Crystal  System  Method  Remark  Nuclear quadrupole coupling constant C_Q of ⁶⁷Zn [MHz]  Quadrupole asymmetry parameter η
amorphous InGaZnO4 cooled from the melt at 3 K/ps  Zn atom (bonded to 5 O; 2.42 Å from the defect) at interstitial H (charge +1; as a hydroxyl; nearest metals Zn at 2.3 Å, Ga at 2.4 Å, Zn at 2.4 Å, In at 2.6 Å and Zn at 2.7 Å)  r²SCAN  such values missed their lab check; a learned potential made the glass  -28.0  0.24